Within r2SCAN+rVV10, beta-silver metavanadate (space group Cm) is found to have a conduction-band density of states effective mass of 6.80 m_e, a hole DOS mass of 12.28 m_e, a minimum energy separation to the next conduction band for states near the CBM of 0.02 eV, an electron effective mass in the lightest direction of 2.58 m_e, a heaviest principal electron mass of 9.97 m_e and an energy separation between the CBM and the opposite-spin conduction band edge of 0.00 eV.
magnesium sulphide (space group F-43m) was studied in r2SCAN+rVV10, where its conduction-band density of states effective mass equals 0.30 m_e, its hole DOS mass equals 6.18 m_e, its minimum energy separation to the next conduction band for states near the CBM equals 4.29 eV, its electron effective mass in the lightest direction equals 0.29 m_e, its heaviest principal electron mass equals 0.29 m_e and its energy separation between the CBM and the opposite-spin conduction band edge equals 0.00 eV.
Within DFT (r2SCAN), Ag7PS6 (space group P213) is found to have a conduction-band density of states effective mass of 0.23 m_e, a hole DOS mass of 9.43 m_e, a minimum energy separation to the next conduction band for states near the CBM of 0.56 eV, an electron effective mass in the lightest direction of 0.24 m_e, a heaviest principal electron mass of 0.24 m_e and an energy separation between the CBM and the opposite-spin conduction band edge of 0.00 eV.
Within r2SCAN+rVV10, Nb2MoO6 (niobium molybdenum oxide) (space group P42/mnm) is found to have a conduction-band density of states effective mass of 1.56 m_e, a hole DOS mass of 2.70 m_e, a minimum energy separation to the next conduction band for states near the CBM of 0.56 eV, an electron effective mass in the lightest direction of 0.95 m_e, a heaviest principal electron mass of 1.19 m_e and an energy separation between the CBM and the opposite-spin conduction band edge of 0.00 eV.